First-principles data

r²SCAN+rVV10 predicts that a slab model of the orthorhombic Pca21 ZrO<sub>2</sub> (111) surface (free-standing, 5 cation layers) (polar c axis, coverage of 4 HF per 46 Å² on each face) (remark: not checked against measurements) has an energy of the crystal that it was cut from relative to the bulk monoclinic (P21/c) phase of 34.8 meV per cation.
HSE06 (partly with r²SCAN force constants) + T-matrix and Boltzmann transport gives Fe<sub>i</sub> in β-silicon nitride (q = +1, S = 3/2, n<sub>def</sub> = 1×10²⁰ cm⁻³, without phonon–carrier scattering, orientational average) (remark: the same calculation in r2SCAN missed its lab check on dopants that give free carriers; the defect's scattering is probably a little low; leaves out scattering by the defect's spin or reorientation; this method makes the pure crystal's conductivity far too high) an added thermal resistivity at 300 K of 2.0 m K/kW.
r²SCAN gives F on O's site in amorphous InGaZnO4 of low density (5.24 g/cm³) (charge +1, as a fluoride ion, with F bonded to Ga at 1.88 Å, Ga at 1.98 Å, Zn at 2.49 Å) (remark: a learned potential made the glass) a highest harmonic wavenumber of the defect's atoms, with the host held of 440 cm-1 and a Bader charge of that F of -0.78 e.
ωB97M-V//ωB97X-D3(BJ) predicts that the gas-phase dissociative ionization e⁻ + SiMe3(OMe) → SiMe3 + OCH3⁺ (rearranged) + 2 e⁻ (remark: not checked against measurements) has a thermochemical threshold energy at 0 K of 12.25 eV.
HSE predicts that F-for-N substitution in a suspended h-BN monolayer (remark: depends on the cell's size; not checked against measurements) has a formation energy when neutral (from F2 gas and N2 gas) of 2.18 eV.
HSE06//r²SCAN+rVV10 predicts that 4H-SiC(0001), with one H on each top Si atom, after replacing 1.0 H per nm² by F (cell area 0.98 nm²) (remark: on the hexagonally stacked one of this polytype's two terraces; r2SCAN+rVV10 missed its lab check on level shifts) has a shift of the vacuum level from the unmodified surface (against the potential deep in the slab) of 0.20 eV.
r²SCAN+rVV10 gives single Ag atom on freestanding 1T-HfSe<sub>2</sub> monolayer with two Se vacancies at nearest sites on opposite faces (remark: this method missed its lab check; the empty opening is metastable) a binding energy (at its deepest site, against the free atom, positive if bound) of 3.25 eV, an energy relative to the free atom (at the transition state for passing through) of -2.22 eV, an energy relative to bulk Ag (at its deepest site) of -0.08 eV, an energy relative to bulk Ag (at the transition state for passing through) of 0.95 eV, an energy relative to an adatom on the pristine sheet (at its deepest site) of -1.75 eV and an energy relative to an adatom on the pristine sheet (at the transition state for passing through) of -0.72 eV.
rev-vdW-DF2 gives SiClCH2CHCH2/RhSi(011) (MnP-type, Si-terminated, axes b < a < c) a net Bader charge on the adsorbate of -0.22 e, a work function change on adsorption (one adsorbate per 1.58 nm²) of -0.21 eV and a highest harmonic wavenumber of the adsorbate of 3024 cm-1.
HISS predicts that Te<sub>O</sub> in m-hafnium oxide (on O bonded to 4 Hf at 2.20 Å on average, magnetization 1 μB per cell at charge +5 and 0 μB per cell at charge +4, not the lowest-energy form at charge +5) (remark: it has rearranged away from the named sites; one charge is never the lowest (negative U); an unsure charge correction; such values missed their lab check) has a vertical emission energy if radiative (electron capture at charge +5) of 4.22 eV and a vertical photoionization energy (electron release from charge +4) of 6.48 eV.
HSE06 (partly with r²SCAN force constants) + T-matrix and Boltzmann transport predicts that Ge<sub>Sn</sub> in rutile tin dioxide (charge state 0, defect concentration 1×10²⁰ cm⁻³, orientational average) (remark: the same calculation in r2SCAN missed its lab check) has a lattice thermal conductivity at 300 K (with only the defect's mass change) of 44.9 W/(m K) and a lattice thermal conductivity at 300 K (with only the defect's force-constant change) of 44.8 W/(m K).
r²SCAN gives an In atom (bonded to 6 O; 3.83 Å from the defect) at an O vacancy holding one H (charge +1; as H on metal; the missing O was bonded to 2 In and 1 Zn; nearest metals Zn at 1.9 Å, In at 1.9 Å, In at 2.1 Å, Zn at 3.4 Å and Zn at 3.5 Å) in amorphous In-Zn mixed oxide with a molar In-to-Zn ratio of 1:1 (remark: not checked against measurements; a learned potential made the glass; without the cell's charged background, about 0.2 eV higher per unit of positive charge; with the core hole its sign may differ) an initial-state In 1s binding-energy shift (relative to its element's mean in the defect-free film) of -0.23 eV and an initial-state In 1s binding-energy shift (relative to the same atom without the defect) of -0.03 eV.
harmonic transition-state theory on r²SCAN+rVV10//rev-vdW-DF2 gives Al(CH<sub>3</sub>)<sub>3</sub>F* + TiF<sub>3</sub>* -> Al(CH<sub>3</sub>)<sub>2</sub>F* + Ti(CH<sub>3</sub>)F<sub>3</sub>* on γ-TiAl(110) with Al termination (remark: the same calculation in rev-vdW-DF2 missed its lab check on barriers; the slab's lower magnetic state isn't used) a log10 of the backward rate constant in s⁻¹ (300 °C, per site at unit coverages) of -0.6.